Calculated properties

SnBi8Se in R3m by r²SCAN+rVV10 -> mean absorption of a small sphere in water from 400 to 700 nm 8.0 μm² per μm³
Hf19N18 in R-3, wavelength: 633, thickness: 10 by r2SCAN -> mean absorption of a small sphere in water from 400 to 700 nm 39.3 μm² per μm³, mean absorption of a small sphere in water from 700 to 1350 nm 2.4 μm² per μm³, mean ε2 of the transitions between bands from 800 to 2500 nm 61.7
Ag6GeO4(SO4) in I41/amd by r2SCAN -> mean absorption of a small sphere in water from 400 to 700 nm 6.7 μm² per μm³
Li2PtIn in F-43m, wavelength: 633, thickness: 10 by PBEsol -> mean absorption of a small sphere in water from 400 to 700 nm 37.3 μm² per μm³, mean absorption of a small sphere in water from 700 to 1350 nm 2.1 μm² per μm³, mean ε2 of the transitions between bands from 800 to 2500 nm 24.5
CdIn in I41md, wavelength: 633, thickness: 10 by PBEsol -> mean absorption of a small sphere in water from 400 to 700 nm 5.1 μm² per μm³, mean absorption of a small sphere in water from 700 to 1350 nm 1.4 μm² per μm³, mean ε2 of the transitions between bands from 800 to 2500 nm 67.5
U2Fe2C3 in C2/m by r2SCAN -> mean absorption of a small sphere in water from 400 to 700 nm 14.7 μm² per μm³
SrNd3Te4 in Pm-3m, wavelength: 633, thickness: 10 by PBEsol -> mean absorption of a small sphere in water from 400 to 700 nm 10.3 μm² per μm³, mean absorption of a small sphere in water from 700 to 1350 nm 25.6 μm² per μm³, mean ε2 of the transitions between bands from 800 to 2500 nm 2.9
K2Cd17 in R-3m, wavelength: 633, thickness: 10 by PBEsol -> mean absorption of a small sphere in water from 400 to 700 nm 10.6 μm² per μm³, mean absorption of a small sphere in water from 700 to 1350 nm 2.0 μm² per μm³, mean ε2 of the transitions between bands from 800 to 2500 nm 68.1
Pr2CuSn4 in Pnma, wavelength: 633, thickness: 10 by PBEsol -> mean absorption of a small sphere in water from 400 to 700 nm 14.0 μm² per μm³, mean absorption of a small sphere in water from 700 to 1350 nm 4.6 μm² per μm³, mean ε2 of the transitions between bands from 800 to 2500 nm 43.6